First-principles data

| compound | system | functional | remark | result |
|---|---|---|---|---|
| Rh(CH2CHCH2)(CO)2_ad on the mixed Al–Rh termination of RhAl(110) already covered by Rh adatoms at an areal density of 15.8 nm⁻² | supercell area of 1.01 nm² | rev-vdW-DF2 | it may split as it lands | shortest bond from adsorbate Rh to surface Rh 2.61 Å; shortest bond from adsorbate C to surface Rh 1.91 Å; longest Rh-C bond length within the adsorbate 2.19 Å; longest C-C bond length within the adsorbate 1.42 Å; longest C-O bond length within the adsorbate 1.20 Å |
| Rh(cyclo[CCHCHCHCH])(CO)2 on Rh(100) | - | rev-vdW-DF2 | an adsorbate's ring lies on the surface, and has nearly left its metal | shortest bond from adsorbate Rh to surface Rh 2.56 Å; shortest bond from adsorbate C to surface Rh 1.98 Å; longest Rh-C bond length within the adsorbate 2.09 Å; longest C-C bond length within the adsorbate 1.49 Å; C-O bond length within the adsorbate 1.18 Å |